crystal; case; theory; remark; result
single C atom inserted into amorphous Mo2C; single supercell, most stable site, Mo neighbour distances 1.99, 2.02, 2.10, 2.13, 2.16 Å, ZPE-uncorrected; RPBE on rescaled r²SCAN geometries; "not checked against measurements; a learned potential made the glass"; Es at the most stable site per atom (diamond reference) -0.07 eV
an extra S atom in amorphous Ta2N; mean over cells, without zero-point energy; RPBE on rescaled r²SCAN geometries; "not checked against measurements; a most stable site has a host atom moved to another place, and a lower one may have been missed; a learned potential made the glass"; E_sol (most stable site, per atom, vs. triplet S2 gas) -2.29 eV
an extra H atom in amorphous Ta50C25N25; in one cell, at the most stable site, with nearby atoms Ta 1.91, Ta 2.01, Ta 2.02 Å away, without zero-point energy; PBEsol on rescaled r²SCAN geometries; "not checked against measurements; a learned potential made the glass"; solution energy Es per dissolved atom at the energetically preferred site, from H2 gas -0.62 eV
single Ar atom inserted into amorphous WSi2; in one cell, at the most stable site, with nearby atoms Si 2.71, Si 2.84, Si 2.91, Si 2.97, Si 3.05, Si 3.07, Si 3.14, Si 3.21, Si 3.21, Si 3.25, Si 3.31, W 3.38, W 3.44, W 3.45, W 3.49, W 3.60, W 3.70, W 3.94 Å away, without zero-point energy; RPBE on rescaled r²SCAN geometries; "not checked against measurements; a site's energy may be too low, if the glass itself settled; a most stable site has a host atom moved to another place, and a lower one may have been missed; a learned potential made the glass"; solution energy at the most stable site per atom, from Ar gas 4.32 eV